## amorphous Si₃N₄ with 4.3×10¹⁴ cm⁻² NH₂ and 4.3×10¹⁴ cm⁻² NH, reaction N-H* + Rh(acac)3 → N-Rh(acac)2* + Hacac (Rh(acac)3 = tris(acetylacetonato)rhodium), slab cell with a surface area of 2.33 nm²
r2SCAN+rVV10 results
remark: not checked against measurements; its edge-sharing tetrahedra may be unusually reactive; one patch of a glass that a learned potential made; the slab has a lower form
adsorbed-product state energy with respect to the isolated reactants: -0.13 eV
energy of the separated products relative to the separated reactants: 1.22 eV
energy cost of desorbing the volatile by-product: 1.35 eV

## amorphous SiO₂ with 4.1 OH per 100 Å² of surface, reaction C6H15Si* + H2O → C6H16OSi + H* at a full inhibitor layer of butyl(dimethylamino)dimethylsilane (bound by SiMe2(nBu)(NMe2) + H* → SiC6H15* + C2H7N; 2.1 per nm²), slab cell with a surface area of 1.45 nm²
HSE06-D3(BJ)//r2SCAN+rVV10 results
remark: r2SCAN+rVV10 missed its lab check on layers' densities and losses; one patch of a glass that a learned potential made; the slab has a lower form
adsorbed-product state energy with respect to the isolated reactants: -0.20 eV
energy of the separated products relative to the separated reactants: 0.98 eV
energy cost of desorbing the volatile by-product: 1.18 eV

## hydroxylated (1̄11) surface of monoclinic HfO₂ with terminal and bridging OH coverages of 2.3 and 2.3 nm⁻², respectively, reaction O-H* + Ru(tmm)(CO)3 → O-Ru(CO)3(tmm·H)* (Ru(tmm)(CO)3 = tricarbonyl(trimethylenemethane)ruthenium), slab cell with a surface area of 1.31 nm²
r2SCAN+rVV10 results
remark: not checked against measurements; includes a surface proton's move; the reference surface relaxed to a lower form; the surface rearranged as it relaxed
adsorbed-product state energy with respect to the isolated reactants: -0.57 eV

## clean TiN (100) facet, reaction CHO2* + H2 → HCOOH + H* at a full inhibitor layer of HCOOH (bound by HCOOH → CHO2* + ½ H2; 5.6 per nm²), slab cell with a surface area of 1.78 nm²
rev-vdW-DF2//r2SCAN+rVV10 results
remark: r2SCAN+rVV10 missed its lab check on layers' densities and losses
adsorbed-product state energy with respect to the isolated reactants: 1.64 eV
energy of the separated products relative to the separated reactants: 2.70 eV
energy cost of desorbing the volatile by-product: 1.06 eV

## native oxide of tungsten, modeled as amorphous WO₃ with 4.1 OH per nm², reaction C4H10O3P* + H2O → BuPO3H2 + OH* at a full inhibitor layer of butylphosphonic acid (bound by BuPO3H2 + OH* → PC4H10O3* + H2O; 1.4 per nm²), slab cell with a surface area of 1.46 nm²
rev-vdW-DF2//r2SCAN+rVV10 results
remark: r2SCAN+rVV10 missed its lab check on layers' densities and losses; one patch of a glass that a learned potential made
adsorbed-product state energy with respect to the isolated reactants: -0.05 eV
energy of the separated products relative to the separated reactants: 1.16 eV
energy cost of desorbing the volatile by-product: 1.21 eV

## amorphous MoO3 with 4.1 OH per nm² (a model of molybdenum's native oxide), reaction Mo(C6H6)2 → C12H11Mo* + H* (by C-H scission, and then H2O leaves to the gas, taking the surface's OH with it), 1.46 nm² cell
HSE06-D3(BJ)//r2SCAN+rVV10 results
remark: not checked against measurements; a structure isn't fully relaxed; its electronic state is in doubt; one patch of a glass that a learned potential made; other bonds change too; the path was followed in a higher electronic state
reaction energy from the separated reactants to the adsorbed products, with the surface annealed: -1.36 eV
energy cost of desorbing the volatile by-product: 0.49 eV

## bare Cu(111) slab, reaction Mo(PhEt)2 → MoC8H10* + C8H10* (Mo(PhEt)2 = bis(ethylbenzene)molybdenum), slab cell with a surface area of 1.48 nm²
RPBE//r2SCAN+rVV10 results
remark: not checked against measurements; a structure isn't fully relaxed
reaction energy from the separated reactants to the adsorbed products, with the surface annealed: 1.04 eV

## Si(100)-2×1:Cl, with a single Cl on every dimer atom, reaction Mo(PhEt)2 → Mo(PhEt)* + PhEt (Mo(PhEt)2 = bis(ethylbenzene)molybdenum), slab cell with a surface area of 1.18 nm²
r2SCAN+rVV10 results
remark: not checked against measurements; a structure isn't fully relaxed
energy of the separated products relative to the separated reactants: 1.03 eV

## bare W(110) slab, reaction C4H11O3Si* + H2O → Si(nBu)(OH)3 + OH* at a full inhibitor layer of butyltrihydroxysilane (bound by Si(nBu)(OH)3 → SiC4H11O3* + ½ H2; 5.4 per nm²), slab cell with a surface area of 1.48 nm²
optB88-vdW//r2SCAN+rVV10 results
remark: r2SCAN+rVV10 missed its lab check on layers' densities and losses; other bonds change too
energy of the separated products relative to the separated reactants: 2.20 eV

## uncovered cubic TaN(100) in a distorted form, reaction MoOF4 → MoF4* + O*, slab cell with a surface area of 1.54 nm²
RPBE//r2SCAN+rVV10 results
remark: not checked against measurements; a structure isn't fully relaxed; its electronic state is in doubt; other bonds change too; the ideal slab's distortion is peculiar to this cell
adsorbed-product state energy with respect to the isolated reactants: -4.47 eV

## amorphous Al₂O₃ surface with 7.2 F atoms per nm², reaction Ru(tmm)(CO)3 → Ru(tmm)(CO)2* + CO (Ru(tmm)(CO)3 = tricarbonyl(trimethylenemethane)ruthenium) at a full inhibitor layer of aniline (bound by aniline → aniline*; 0.9 per nm²), slab cell with a surface area of 1.11 nm²
HSE06-D3(BJ)//r2SCAN+rVV10 results
remark: not checked against measurements; one patch of a glass that a learned potential made; the slab has a lower form
adsorbed-product state energy with respect to the isolated reactants: 0.82 eV
energy of the separated products relative to the separated reactants: 1.07 eV

## Mo(110) with a (2×1) array of threefold-coordinated O adatoms at a coverage of 0.5 ML, reaction Ru(EtCp)2 → C14H17Ru* + H* (by C-H scission, with the H going to the surface's O; Ru(EtCp)2 = bis(ethylcyclopentadienyl)ruthenium), slab cell with a surface area of 1.12 nm²
optB88-vdW//r2SCAN+rVV10 results
remark: not checked against measurements
adsorbed-product state energy with respect to the isolated reactants: -0.89 eV

## bare Ru(0001), reaction Ru(tmm)(CO)3 → Ru(tmm)(CO)2* + CO* (Ru(tmm)(CO)3 = tricarbonyl(trimethylenemethane)ruthenium) at a full inhibitor layer of (dimethylamino)dimethyl(octyl)silane (bound by SiMe2(nOct)(NMe2) → SiC12H28N* + ½ H2; 1.9 per nm²), less one molecule per cell,, 1.57 nm² cell
optB88-vdW//r2SCAN+rVV10 results
remark: not checked against measurements; the reference layer relaxed to a lower form
adsorbed-product state energy with respect to the isolated reactants: -2.68 eV

## non-crystalline RuO₂ skin on Ru(0001) carrying 3.8 OH groups per nm² (native oxide of ruthenium, modelled), reaction O-H* + Mo(NtBu)2(NMe2)2 → O-Mo(NtBu)(NHtBu)(NMe2)2* (Mo(NtBu)2(NMe2)2 = bis(tert-butylimido)bis(dimethylamido)molybdenum), slab cell with a surface area of 1.57 nm²
rev-vdW-DF2//r2SCAN+rVV10 results
remark: not checked against measurements; its electronic state is in doubt; one patch of a glass that a learned potential made
adsorbed-product state energy with respect to the isolated reactants: -2.24 eV